Calculated properties

| Formula | Symmetry | System | Functional | Remark | Result |
|---|---|---|---|---|---|
| orthorhombic ordered In<sub>0.5</sub>Al<sub>0.5</sub>As | Amm2 | neutral Al-on-As antisite (AlAs) (next to 1 Al, 1 As and 2 In), simulation box of 48 atoms | r2SCAN meta-GGA | - | density of states N(E) averaged over approximately E<sub>F</sub> ± 0.4 eV 0.269 states/eV per atom |
| cubic InNb<sub>6</sub>Ta | Pm-3 | neutral interstitial N (N<sub>i</sub>), simulation box of 32 atoms | DFT (PBEsol) | - | density of states N(E) averaged over approximately E<sub>F</sub> ± 0.4 eV 0.868 states/eV per atom |
| tetragonal AlCa<sub>2</sub>Cu<sub>4</sub>Ge<sub>3</sub> | P-4m2 | neutral Al-on-Cu antisite (AlCu) (site 3 of 3), simulation box of 30 atoms | HSE12s | doubtful | density of states N(E) averaged over approximately E<sub>F</sub> ± 0.4 eV 0.288 states/eV per atom |
| tetragonal MgMn<sub>2</sub>Pd<sub>5</sub> | I4/mmm | - | DFT (PBEsol) | - | density of states N(E) averaged over approximately E<sub>F</sub> ± 0.4 eV 0.480 states/eV per atom; maximum spin magnetic moment on a single atom 3.710 μ_B |
| trigonal CInTiV | P-3m1 | Sn replacing In (Sn<sub>In</sub>), 1/8 substitution | v2-sregTM | - | density of states N(E) averaged over approximately E<sub>F</sub> ± 0.4 eV 0.543 states/eV per atom |
| trigonal dizirconium carbide (Zr<sub>2</sub>C) | P-3m1 | Ti replacing Zr (TiZr), Ti doping level: 5.56% | HSE06 hybrid DFT | - | density of states N(E) averaged over approximately E<sub>F</sub> ± 0.4 eV 0.525 states/eV per atom |
| tetragonal Cu<sub>4</sub>Ge<sub>3</sub>SnSr<sub>2</sub> | P-4m2 | neutral Cu-site vacancy (VCu) (site 2 of 3), simulation box of 30 atoms | r2SCAN+D3(BJ)-ATM | - | density of states N(E) averaged over approximately E<sub>F</sub> ± 0.4 eV 0.417 states/eV per atom |
| hexagonal GaMg<sub>2</sub> | P-62m | Cd replacing Mg (CdMg) (next to 6 Ga and 6 Mg), 1/24 substitution | DFT (PBEsol) | - | density of states N(E) averaged over approximately E<sub>F</sub> ± 0.4 eV 0.411 states/eV per atom |
| monoclinic Al<sub>4</sub>Au<sub>8</sub>Ca | C2/m | Ge replacing Al (GeAl), 1/8 substitution | r2SCAN meta-GGA | - | density of states N(E) averaged over approximately E<sub>F</sub> ± 0.4 eV 0.300 states/eV per atom |
| tetragonal Ba<sub>4</sub>BiSe<sub>2</sub> | I4<sub>1</sub>/amd | - | r2SCAN+SOC | - | density of states N(E) averaged over approximately E<sub>F</sub> ± 0.4 eV 0.649 states/eV per atom |
| Ta4PtNi | P4/mcc | - | r2SCAN+rVV10 | - | density of states N(E) averaged over approximately E<sub>F</sub> ± 0.4 eV 0.801 states/eV per atom |
| triclinic Ag<sub>2</sub>Au<sub>10</sub>La | P-1 | Pb replacing Ag (PbAg), 1/4 substitution | HSE06 hybrid DFT | - | density of states N(E) averaged over approximately E<sub>F</sub> ± 0.4 eV 0.287 states/eV per atom |
| orthorhombic Mo<sub>2</sub>Ru<sub>5</sub>W | Fmm2 | neutral Ru-on-W antisite (RuW), simulation box of 32 atoms | rev-vdW-DF2 | - | density of states N(E) averaged over approximately E<sub>F</sub> ± 0.4 eV 0.892 states/eV per atom |
| tetragonal InMg<sub>2</sub>PtSr | I4mm | - | HISS | - | density of states N(E) averaged over approximately E<sub>F</sub> ± 0.4 eV 0.441 states/eV per atom |
| cubic niobium stannide | - | Be replacing Sn (BeSn), 1/8 substitution | DFT-LDA | - | density of states N(E) averaged over approximately E<sub>F</sub> ± 0.4 eV 1.177 states/eV per atom |
| tetragonal BaBiCaCuO<sub>5</sub> | P4mm | neutral Ca-on-Ba antisite (CaBa), simulation box of 36 atoms | r2SCAN+rVV10 | - | density of states N(E) averaged over approximately E<sub>F</sub> ± 0.4 eV 0.212 states/eV per atom; net spin magnetization integrated over the cell 0.000 μ_B; maximum spin magnetic moment on a single atom 0.000 μ_B |
| monoclinic CuIr<sub>2</sub>Zn<sub>3</sub> | P2/m | - | vdW-DF-C09 | - | density of states N(E) averaged over approximately E<sub>F</sub> ± 0.4 eV 0.277 states/eV per atom |
| La2Rh3Ge | R-3m | neutral La-on-Rh antisite, 24-atom cell | r2SCAN meta-GGA | - | density of states N(E) averaged over approximately E<sub>F</sub> ± 0.4 eV 0.547 states/eV per atom |
| rhombohedral NiPt<sub>3</sub>Se<sub>8</sub> | R-3m | - | r2SCAN meta-GGA | - | density of states N(E) averaged over approximately E<sub>F</sub> ± 0.4 eV 0.188 states/eV per atom |
| A15 triniobium germanide | - | - | optB88-vdW | - | density of states N(E) averaged over approximately E<sub>F</sub> ± 0.4 eV 1.114 states/eV per atom |
| Mg3Y4Sn | R-3m | Pb substituting for Mg (next to 3 Mg, 3 Sn and 8 Y), 1 in 12 | OFR2 | - | density of states N(E) averaged over approximately E<sub>F</sub> ± 0.4 eV 0.738 states/eV per atom |
| tetragonal Al<sub>2</sub>Ru<sub>3</sub>Ti | P4/mmm | neutral Ru-site vacancy (VRu) (next to 8 Al), simulation box of 24 atoms | r2SCAN meta-GGA | doubtful | density of states N(E) averaged over approximately E<sub>F</sub> ± 0.4 eV 0.543 states/eV per atom |
| orthorhombic As<sub>2</sub>La<sub>4</sub>STe | Imma | neutral La-site vacancy (VLa) (next to 3 As, 1 S and 2 Te), simulation box of 32 atoms | DFT-LDA | - | density of states N(E) averaged over approximately E<sub>F</sub> ± 0.4 eV 0.281 states/eV per atom |
| tetragonal Al<sub>4</sub>CuRh<sub>5</sub> | P4/mmm | neutral Al-on-Cu antisite (AlCu), simulation box of 40 atoms | r2SCAN meta-GGA | - | density of states N(E) averaged over approximately E<sub>F</sub> ± 0.4 eV 0.270 states/eV per atom |
| tetragonal MgSnTi<sub>2</sub> | P4/mmm | - | HSE06 hybrid DFT | - | density of states N(E) averaged over approximately E<sub>F</sub> ± 0.4 eV 0.649 states/eV per atom |
| orthorhombic AuCaIn<sub>2</sub> | Cmcm | Sr replacing Ca (SrCa), 1/8 substitution | HSE06 hybrid DFT | - | density of states N(E) averaged over approximately E<sub>F</sub> ± 0.4 eV 0.270 states/eV per atom |
| monoclinic O<sub>5</sub>Ru<sub>2</sub> | C2/m | - | GAM | - | density of states N(E) averaged over approximately E<sub>F</sub> ± 0.4 eV 0.512 states/eV per atom |
| triclinic C<sub>2</sub>Ge<sub>5</sub>Si<sub>6</sub>Sn | P1 | neutral C-site vacancy (VC) (next to 3 Si and 1 Sn), simulation box of 28 atoms | AM05 | - | density of states N(E) averaged over approximately E<sub>F</sub> ± 0.4 eV 0.207 states/eV per atom |
| tetragonal GaNiZn | P4<sub>2</sub>/mmc | neutral Ni-on-Ga antisite (NiGa), simulation box of 24 atoms | rMGGAC | - | density of states N(E) averaged over approximately E<sub>F</sub> ± 0.4 eV 0.436 states/eV per atom |
| BaMgAuSi2 | F222 | - | DFT-LDA | - | density of states N(E) averaged over approximately E<sub>F</sub> ± 0.4 eV 0.297 states/eV per atom |
| D0c AlPt<sub>3</sub> | - | - | r2SCAN meta-GGA | - | density of states N(E) averaged over approximately E<sub>F</sub> ± 0.4 eV 0.478 states/eV per atom |
| monoclinic Hf<sub>4</sub>O<sub>4</sub>Ti<sub>3</sub>Zr | Cm | - | DFT (PBEsol) | - | density of states N(E) averaged over approximately E<sub>F</sub> ± 0.4 eV 0.378 states/eV per atom; ΔH<sub>mix</sub> relative to HfTiO (P2/m) and HfZrO (P2/m) 13.03 meV atom⁻¹ |